Crystal & Symmetry & Case & Method & Remark & Result \\
\hline
Fe7Si & I4/mmm & - & r2SCAN meta-GGA & doubtful & V/N 11.5 Å3/atom \\
ZnAs2F12 & P-1 & at 6 GPa & HSE06+BSE & - & Eb^exc of the direct-exciton ground state 2.366 eV; photon energy of the first optically allowed exciton resonance 5.553 eV; index of refraction n at a wavelength of 589 nm accounting for electron-hole attraction 1.588 \\
Mg3Cd2HgSe6 & P3m1 & - & SCAN & - & electron effective mass m* 0.13 m₀ \\
Mg3BN3 & P4/mmm & +1% biaxial strain in the (001) plane & HSE06 hybrid DFT & - & calculated direct band gap 1.464 eV; median optical transition energy 9.009 eV; E_strain 1.757 meV/atom; avg. in-plane stress (+ = tension) 2.817 GPa \\
TaWCo6 & Pmm2 & -2% biaxial strain in the (001) plane & DFT (PBEsol) & - & V/N 11.2 Å3/atom \\
VNO2F6 & C2/m & - & SevenNet-l3i5+D3(BJ) (machine-learned potential) & doubtful: it relaxed to a cell whose proportions differ from the given one's by over 8% & bulk elastic modulus 12 GPa \\
MgMn2Sn2O5 & Cm & - & HSE06 hybrid DFT & not the ground state & net magnetization 1.00 μB per atom \\
CO2-I & - & - & DFT-LDA & doubtful: it includes the strain energy of another functional's geometry & ΔEf -1.42 eV per atom \\